Calculated properties

As1 B1 Hg3 O7 [Pna2_1, #33] / r2SCAN / volume 14.1 Å³ per atom
Sc5AsTe5 [C2/m] / r2SCAN+rVV10 / theoretical band gap 0.00 eV
Dy2 Ge1 Pd1 [P2_1/m, #11], (100) face / RPBE / adsorption energy of H by RPBE -0.52 eV
LiCaSb [Pnma], (100) surface / r2SCAN / surface energy 0.77 J/m²
As1 In1 Se3 [Cmc2_1, #36], Cl_i / the study of a defect (r2SCAN+rVV10, against HSE06's band edges) / defect's formation energy in mid-gap, under the growth that favours it 1.96 eV / interstitial's formation energy in mid-gap, from its element 0.51 eV
Cd1 Mg2 Se3 [Cc, #9] / r2SCAN+rVV10 / electrons' distance to the next band at their edge 1.48 eV / holes' least distance to the next band, among the states near their edge 0.00 eV / hole mass in the lightest direction 0.77 mₑ / hole mass in the heaviest direction 1.79 mₑ / distance from the holes' edge to the other spin's 0.00 eV / holes' distance to the next band at their edge 0.01 eV
O6 Ti1 Zr2 [P4_2/mnm, #136] / r2SCAN / density 5.01 g/cm³ / energy above competing phases 66 meV/atom / cohesive energy 7.22 eV/atom
CaMg12 [I4/mmm] / r2SCAN+rVV10 / density 1.75 g/cm³ / energy above competing phases 15 meV/atom / cohesive energy 1.86 eV/atom / states at Fermi level 0.33 per eV per atom
Nb2Ru [P-3m1] / r2SCAN / adsorption energy of F by r2SCAN -2.044 eV
Li1 Sb1 Se2 [I4_1/amd, #141] / r2SCAN+rVV10 / volume 22.7 Å³ per atom
Ga3 Sb1 Te3 [Cm, #8], (40-1) face / r2SCAN+rVV10 (remark: may be polar) / surface energy 0.55 J/m²
Ca6 Pd5 [C2/m, #12] / r2SCAN / bulk modulus 45 GPa
Al1 I6 Sb1 [P2_1/m, #11], (001) face / r2SCAN+rVV10 / surface energy 0.06 J/m²
Mg1 Rh2 Y2 [P4/mbm, #127] / r2SCAN / shear modulus 29 GPa / Young's modulus 80 GPa
Li1 Nb2 O5 [Cmcm, #63], (023) face / r2SCAN / surface energy 0.88 J/m²
Ba1 O4 Si1 Zn1 [P6_3, #173], (11-21) face / r2SCAN (remark: perhaps lowered by a distortion) / surface energy 1.13 J/m²
V12O29 [C2/m] / r2SCAN (remark: the magnetic order is undecided) / largest atomic moment 0.31 μB / magnetisation 0.05 T / size of the spin polarisation at Fermi level 93 % / lead of parallel spins over the best other order 1 meV per magnetic atom
monoclinic Tm2(CN2)3 / r2SCAN / density 5.69 g/cm³ / energy above competing phases 6 meV/atom
Ge6 Ni4 Sc5 [Immm, #71] / r2SCAN+rVV10 / density 6.20 g/cm³ / energy above competing phases 9 meV/atom / cohesive energy 5.15 eV/atom / states at Fermi level 0.29 per eV per atom
CaLaAgF6 [P3] / PBE0 / volume 14.1 Å³ per atom
Ti5Mn4Ag [P4/mmm], no spin / r2SCAN / formation energy -0.06 eV per atom
ilmenite-type LiAsO3 [R-3] / r2SCAN, averaged at 300 K, over all directions / mean hole mass 5.00 mₑ
F3 Li4 [R-3m, #166], (01-18) face / r2SCAN+D4 / work function 2.06 eV
Nb5Ge3C [P63/mcm], (11-21) surface / r2SCAN / surface energy 2.22 J/m²
beta-Ga2Se3 [Cc], Mg on Ga's site / the study of a defect (r2SCAN, along one configuration coordinate) / width of the defect's emission band at half its height, at 300 K 0.30 eV / defect's Huang-Rhys factor 9.2
anti-rutile Ti2N / PBEsol / density 5.05 g/cm³ / energy above competing phases -63 meV/atom / states at Fermi level 0.48 per eV per atom [measured: density = 4.91 g/cm³ (X-ray density)]
N8 Sc5 Zr3 [R-3m, #166] / PBEsol / density 5.57 g/cm³ / energy above competing phases 3 meV/atom / states at Fermi level 0.21 per eV per atom
CaNb3O6 [Immm], (101) surface / HSE06, as a correction to r2SCAN / electron affinity by HSE06 2.96 eV / ionisation energy by HSE06 at the most stable face 3.45 eV
Cu2 Ge1 Hg1 S3 Se1 [Pmn2_1, #31] / r2SCAN / volume 20.7 Å³ per atom
Ba1 Ca1 Sn1 [Pnma, #62] / HSE06 / net magnetic moment 0.00 μB per atom
Al2 Te3 [Cc, #9] / HSE06 / theoretical least direct gap 2.31 eV / theoretical band gap with spin-orbit coupling 2.00 eV [measured: Al2 Te3 (hexagonal, P63mc): band gap = 2.2 eV; Al2 Te3 (phase not stated): band gap = 2.5 eV]
Ag1 Al1 Te4 Zn2 [I-4, #82] / r2SCAN+rVV10 / theoretical least direct gap 1.47 eV